DFT results

1. a-GeS2, reaction Ge-S + HF → Ge-F + H-S of one molecule with one Ge-S bond, pre-reaction complex at a representative 2.26 Å Ge–S bond, attacked Ge coordinated by 4 S, leaving S by 2 Ge at 82° to that bond: r2SCAN+rVV10 (remark: a learned potential made the glass) distance from the attacked Ge to the leaving S 2.26 Å, distance from the attacked Ge to the molecule's F 3.08 Å, distance from the molecule's F to the transferred H 0.95 Å, distance from the leaving S to the transferred H 3.11 Å